First-principles data

When Ca3SbO in Pm-3m is calculated with r2SCAN, the shear modulus is 36 GPa and the Young's modulus is 90 GPa.

When LaC9 in P-62m is calculated with r2SCAN+rVV10, the shear modulus is 96 GPa and the Young's modulus is 236 GPa.

We ran r2SCAN+rVV10 on ordered Hf0.5Ti1.5S3 in R-3 and found that its shear modulus is 62 GPa and its Young's modulus is 150 GPa.

When NiReSbO7 in P-3 is calculated with r2SCAN+U+rVV10, the shear modulus is 37 GPa and the Young's modulus is 92 GPa.

We ran r2SCAN on AcZr2N3 in Immm and found that its shear modulus is 97 GPa and its Young's modulus is 247 GPa.

We ran r2SCAN+rVV10 on sodium tetraiodoaluminate (NaAlI4) in Pnma and found that its shear modulus is 5 GPa and its Young's modulus is 14 GPa.

We ran r2SCAN on Ni3IrAs3Se5 in P1 and found that its shear modulus is 66 GPa and its Young's modulus is 162 GPa.

When Y5Tl2B8 in R-3m is calculated with r2SCAN+rVV10, the shear modulus is 87 GPa and the Young's modulus is 212 GPa.

We ran r2SCAN on CeTbSe3 in R3c and found that its shear modulus is 19 GPa and its Young's modulus is 52 GPa.

When triclinic copper(II) tungstate in P-1 is calculated with r2SCAN+U+rVV10, the shear modulus is 62 GPa and the Young's modulus is 160 GPa.

When Hf3C2P2 in P-3m1 is calculated with r2SCAN, the shear modulus is 106 GPa and the Young's modulus is 266 GPa.

When TaTe2 in P-1 is calculated with r2SCAN+D4, the shear modulus is 18 GPa and the Young's modulus is 44 GPa.

When Li2YPt3 in P6/mmm is calculated with r2SCAN, the shear modulus is 54 GPa and the Young's modulus is 141 GPa.

When alpha-bismuth(III) oxide in P21/c is calculated with r2SCAN+U, the shear modulus is 30 GPa and the Young's modulus is 77 GPa. Experimentally, Bi2O3 (β (tetragonal)) has a Young's modulus of 90 GPa (490 nm film on fused quartz, (021) oriented, nanoindentation).

When HfTaMoC3 in Cmcm is calculated with r2SCAN, the shear modulus is 217 GPa and the Young's modulus is 528 GPa.

When TaWTcC2N in P3m1 is calculated with r2SCAN, the shear modulus is 272 GPa and the Young's modulus is 657 GPa.

We ran r2SCAN+rVV10 on Ca2ZnSn2O7 in Cmc21 and found that its shear modulus is 68 GPa and its Young's modulus is 177 GPa.

When sodium cuprate(III) (NaCuO2) in C2/m is calculated with PBEsol, the shear modulus is 32 GPa and the Young's modulus is 84 GPa.

When RbCuZrS3 in Pnma is calculated with r2SCAN, the shear modulus is 24 GPa and the Young's modulus is 59 GPa.

When V4Mn5Co in P4/m is calculated with r2SCAN, the shear modulus is 83 GPa and the Young's modulus is 200 GPa.

When BaBe13 in P-6 is calculated with r2SCAN, the shear modulus is 30 GPa and the Young's modulus is 78 GPa.

When Ag2Hg2SiSe3S2 in P1 is calculated with r2SCAN, the shear modulus is 13 GPa and the Young's modulus is 35 GPa.

We ran r2SCAN on Pd6Se in P4/mmm and found that its shear modulus is 43 GPa and its Young's modulus is 117 GPa.

When LaWB4 in Pbam is calculated with r2SCAN+rVV10, the shear modulus is 181 GPa and the Young's modulus is 420 GPa.

When MgPd6O8 in Fm-3m is calculated with r2SCAN, the shear modulus is 25 GPa and the Young's modulus is 72 GPa.

When TaNi6Be in Fm-3m is calculated with r2SCAN, the shear modulus is 103 GPa and the Young's modulus is 267 GPa.

When Ti2B in Fm-3m is calculated with r2SCAN, the shear modulus is 62 GPa and the Young's modulus is 162 GPa.

We ran r2SCAN on CsPd5AlS2 in P4/mmm and found that its shear modulus is 30 GPa and its Young's modulus is 78 GPa.

When RbCdSF in P63mc is calculated with r2SCAN+rVV10, the shear modulus is 14 GPa and the Young's modulus is 36 GPa.

We ran r2SCAN+rVV10 on ordered In0.125Ga0.875As in F-43m and found that its shear modulus is 44 GPa and its Young's modulus is 110 GPa.

When BaCu2ZrS4 in P2221 is calculated with r2SCAN+rVV10, the shear modulus is 20 GPa and the Young's modulus is 51 GPa.

We ran r2SCAN on HfCoAs in F-43m and found that its shear modulus is 93 GPa and its Young's modulus is 236 GPa.